First-principles data

We ran HSE06 on Pb substituting for Ta in anosovite-type Ta3N5 (on the 8f site with 6 N neighbours at a mean 2.09 Å) (remark: a charge may not be stable; not checked against measurements) and found that its lower end of the stable charge-state range is -3 e.
When a Si interstitial defect in ordered In0.5Al0.5P (space group P-4m2) is calculated with r²SCAN with HSE06 band edges (remark: a lower state may be missing; a charge may not be stable), the lower end of the stable charge-state range is -2 e.
We ran HSE06 on an Au interstitial defect in 2H-MoS2 (remark: a lower state may be missing; a charge may not be stable; this method missed its lab check) and found that its lower end of the stable charge-state range is -1 e.
We ran DD-RSH-CAM on C on Se's site in Zn4SeS3 (space group P-43m) (an ordered alloy) (remark: a further charge may be stable) and found that its lower end of the stable charge-state range is -2 e.
We ran HSE06 on an As interstitial defect in hafnon (HfSiO4) (remark: a lower state may be missing; a charge may not be stable; the carriers may be the host's own; a further charge may be stable; this method missed its lab check) and found that its lower end of the stable charge-state range is -5 e.
When Na substituting for Sc in bixbyite Sc2O3 (on the 8a site with 6 O neighbours at a mean 2.12 Å) is calculated with r²SCAN with HSE06 band edges (remark: a further charge may be stable), the lower end of the stable charge-state range is -2 e.
We ran DD-RSH-CAM on a K interstitial defect in wurtzite BeO (remark: a lower state may be missing; the carriers may be the host's own; the guest may have taken a host atom's site; a further charge may be stable; this method missed its lab check) and found that its lower end of the stable charge-state range is 0.00 e.
When interstitial C in MgZn3Se4 (space group P-43m) (an ordered alloy) is calculated with DD-RSH-CAM (remark: a lower state may be missing; a charge may not be stable; this method missed its lab check), the lower end of the stable charge-state range is -2 e.
When As on Zn's site in MgZn7Se8 (space group F-43m) (an ordered alloy, on the 4b site with 4 Se neighbours at a mean 2.47 Å) is calculated with HSE06, the lower end of the stable charge-state range is -1 e.
When Pd substituting for Si in Si2CN4 (space group Aea2) is calculated with r²SCAN with HSE06 band edges (remark: a charge may not be stable; the carriers may be the host's own; a further charge may be stable), the lower end of the stable charge-state range is -4 e.
When a Cl interstitial defect in rhombohedral LaAlO3 (space group R-3c) is calculated with DD-RSH-CAM (remark: a lower state may be missing; a further charge may be stable; the guest may have taken a host atom's site; this method missed its lab check), the lower end of the stable charge-state range is -1 e.
When Rh substituting for Al in ordered In0.25Al0.75P (space group P-43m) (an ordered alloy) is calculated with HSE06, the lower end of the stable charge-state range is -2 e.
We ran r²SCAN+rVV10 with HSE06 band edges on Sn substituting for Te in ordered Mg0.75Cd0.25Te (space group P-43m) (an ordered alloy) (remark: a further charge may be stable; a charge may not be stable) and found that its lower end of the stable charge-state range is -2 e.
When an Au interstitial defect in quartz-type GeO2 is calculated with HSE06 (remark: a lower state may be missing; this method missed its lab check), the lower end of the stable charge-state range is -1 e.
We ran HSE06 on a Pd interstitial defect in Y3Al5O12 garnet (remark: a lower state may be missing; a further charge may be stable; this method missed its lab check) and found that its lower end of the stable charge-state range is 0.00 e.
When As substituting for Te in cubic CdTe is calculated with DD-RSH-CAM (remark: a lower state may be missing; a further charge may be stable; this method missed its lab check), the lower end of the stable charge-state range is -1 e.